{"compound": "Fe_5 cluster on the clean MgO(100) surface", "system": "not reacted with the substrate", "method": "r2SCAN+rVV10", "remark": "this method missed its lab check; the flat form isn't level", "energy difference between heaped or upright and flat-lying structures (former minus latter) [eV]": -1.45}